Calculated properties

Au₈AgPb₂ intermetallic (C2/m) by PET-OMAD-S (machine-learned potential) -> Hill shear modulus 12.78 GPa, isotropic Young's modulus in the Voigt–Reuss–Hill (VRH) scheme 36.67 GPa, Poisson's ratio (Hill) 0.435, vL (polycrystal) 2.615 km s⁻¹, vt (polycrystal) 0.889 km s⁻¹, θD from the mean sound velocity 111.7 K
Zr₃Co₄Ge₄ (zirconium cobalt germanide) (Immm) by PET-OMat-S (machine-learned potential) -> Hill shear modulus 86.67 GPa, isotropic Young's modulus in the Voigt–Reuss–Hill (VRH) scheme 219.9 GPa, Poisson's ratio (Hill) 0.269, vL (polycrystal) 5.844 km s⁻¹, vt (polycrystal) 3.287 km s⁻¹, θD from the mean sound velocity 441.0 K